Fe at an interstitial site in ferroelectric lithium metatantalate was studied in DD-RSH-CAM, where its Fe–O nearest-neighbour bond length for charge +6 equals 1.91 Å. Within r²SCAN, Fe at an interstitial site in wurtzite beryllium monoxide (remark: the guest may have taken a host atom's site) is found to have a Fe–O nearest-neighbour bond length for charge +3 of 1.77 Å and a Fe–O nearest-neighbour bond length for charge +2 of 1.85 Å.